With HSE06, we obtain for substitutional Cd on the Pd site (Cd_Pd) (site 2 of 2) in TiPd3 intermetallic (space group I4/mmm) (1 out of 24) a density of electronic states g(E) within roughly 0.4 eV on either side of the Fermi level of 0.317 states/eV per atom.
With HISS, we obtain for neutral antisite S on the Mo sublattice (S_Mo) (site 1 of 2) in Ta2Mo2S3Se5 (space group P3m1) (36 atoms/cell) a density of electronic states g(E) within roughly 0.4 eV on either side of the Fermi level of 0.381 states/eV per atom.
With r²SCAN+rVV10, we obtain for a neutral vacancy on the Ti sublattice (V_Ti) in tantalum titanium oxide (Ta2TiO6) (space group P42/mnm) (36 atoms/cell) a density of electronic states g(E) within roughly 0.4 eV on either side of the Fermi level of 0.215 states/eV per atom, a spin polarisation of the electronic states near the Fermi level of 52.65 %, a total spin magnetic moment of the cell of 3.99 μB and a largest local magnetic moment (spin contribution) of 0.856 μB.
Calculations on substitutional Mn on the In site (Mn_In) (3-fold site) in indium selenide (In3Se4) (space group R-3m) (1 out of 12) with r²SCAN+rVV10 yield a density of electronic states g(E) within roughly 0.4 eV on either side of the Fermi level of 0.135 states/eV per atom, a spin polarisation of the electronic states near the Fermi level of -2.32 %, a total spin magnetic moment of the cell of 4.949 μB and a largest local magnetic moment (spin contribution) of 4.428 μB.
With mBEEF, we obtain for rubidium lithium cadmium fluoride (Rb2LiCdF6) (space group Fm-3m) (remark: doubtful: the average over energy may be far from the value at the Fermi level itself, and can even change the other way) a density of electronic states g(E) within roughly 0.4 eV on either side of the Fermi level of 0.560 states/eV per atom.
With PBEsol, we obtain for lanthanum cobalt silicide (LaCo4Si) (space group Cmmm) a density of electronic states g(E) within roughly 0.4 eV on either side of the Fermi level of 1.445 states/eV per atom, a spin polarisation of the electronic states near the Fermi level of -56.10 % and a largest local magnetic moment (spin contribution) of 0.879 μB.
Calculations on substitutional Sb on the S site (Sb_S) (site 1 of 4) in niobium molybdenum vanadium sulfide (Nb2MoVS8) (space group P-6m2) (12.5% Sb substitution) with EV93 yield a density of electronic states g(E) within roughly 0.4 eV on either side of the Fermi level of 0.340 states/eV per atom, a spin polarisation of the electronic states near the Fermi level of -23.81 %, a total spin magnetic moment of the cell of 1.605 μB and a largest local magnetic moment (spin contribution) of 0.947 μB.
Calculations on substitutional Sn on the As site (Sn_As) in Sc4SiAsS2 (space group P2/m) (1 out of 4) with HISS (remark: doubtful: the average over energy may be far from the value at the Fermi level itself, and can even change the other way) yield a density of electronic states g(E) within roughly 0.4 eV on either side of the Fermi level of 0.182 states/eV per atom.
Calculations on substitutional Ta on the vanadium site (Ta_V) (site 2 of 3) in V5Mn6Ga intermetallic (space group C2/m) (1 out of 10) with BLYP (remark: doubtful) yield a density of electronic states g(E) within roughly 0.4 eV on either side of the Fermi level of 0.766 states/eV per atom, a spin polarisation of the electronic states near the Fermi level of -21.73 %, a total spin magnetic moment of the cell of 4.784 μB and a largest local magnetic moment (spin contribution) of 1.571 μB.
With r2SCAN, we obtain for substitutional Au on the Cu site (Au_Cu) (site 5 of 5) in Pt4NiCu11 intermetallic (space group Fmmm) (1 out of 22) a density of electronic states g(E) within roughly 0.4 eV on either side of the Fermi level of 0.604 states/eV per atom.
Calculations on Cu3PSe4 (space group P-43m) with PBEsol yield a density of electronic states g(E) within roughly 0.4 eV on either side of the Fermi level of 0.385 states/eV per atom.
With r²SCAN+SOC, we obtain for substitutional Sb on the Ge site (Sb_Ge) in iridium germanide (IrGe2) (space group Fm-3m) (1 out of 16) a density of electronic states g(E) within roughly 0.4 eV on either side of the Fermi level of 0.386 states/eV per atom.
Calculations on substitutional Pb on the Si site (Pb_Si) in Mn5Si3-type Y5Si3 (1 out of 12) with LDA yield a density of electronic states g(E) within roughly 0.4 eV on either side of the Fermi level of 0.676 states/eV per atom.
With LDA, we obtain for substitutional Sn on the Ge site (Sn_Ge) in Ti4GeN3 (space group P63/mmc) (16.7% Sn substitution) a density of electronic states g(E) within roughly 0.4 eV on either side of the Fermi level of 0.458 states/eV per atom.
Calculations on Zr4SeS (space group C2/m) with OFR2 (remark: doubtful: the average over energy may be far from the value at the Fermi level itself, and can even change the other way) yield a density of electronic states g(E) within roughly 0.4 eV on either side of the Fermi level of 0.597 states/eV per atom.
With PBEsol, we obtain for substitutional Ra on the La site (Ra_La) in rhombohedral perovskite LaCuO3 (12.5% Ra substitution) (remark: doubtful) a density of electronic states g(E) within roughly 0.4 eV on either side of the Fermi level of 0.248 states/eV per atom.
With HSE03, we obtain for a neutral vacancy on the W sublattice (V_W) (14-fold site) in WMo intermetallic (space group R3) (32 atoms/cell) a density of electronic states g(E) within roughly 0.4 eV on either side of the Fermi level of 0.472 states/eV per atom.
Calculations on a neutral Ag vacancy in Sc4AuAg2In (space group R-3m) (32-atom cell) with HSE06 yield a density of electronic states g(E) within roughly 0.4 eV on either side of the Fermi level of 0.549 states/eV per atom.
Calculations on TiTaCoRuAl4 (space group Pmm2) with HSE06 yield a density of electronic states g(E) within roughly 0.4 eV on either side of the Fermi level of 0.446 states/eV per atom.
Calculations on zirconium titanium nitride (ZrTiN2) (space group P4mm) with LDA yield a density of electronic states g(E) within roughly 0.4 eV on either side of the Fermi level of 0.402 states/eV per atom.
With r2SCAN, we obtain for Co substituting for Fe (8-fold site) in Fe3Ni (space group P2/m) (8.33% Co) a density of electronic states g(E) within roughly 0.4 eV on either side of the Fermi level of 0.659 states/eV per atom, a spin polarisation of the electronic states near the Fermi level of -58.65 %, a total spin magnetic moment of the cell of 35.51 μB and a largest local magnetic moment (spin contribution) of 2.907 μB.
Calculations on A15 Mo3Pt with PBEsol yield a density of electronic states g(E) within roughly 0.4 eV on either side of the Fermi level of 0.986 states/eV per atom.
Calculations on Bi substituting for Ge (site 1 of 3) in La2Cu4Ge3As (space group P4mm) (1 in 9) with HSEsol yield a density of electronic states g(E) within roughly 0.4 eV on either side of the Fermi level of 0.206 states/eV per atom.
With HSE06, we obtain for Cd2OTe (space group I-42d) a density of electronic states g(E) within roughly 0.4 eV on either side of the Fermi level of 0.066 states/eV per atom.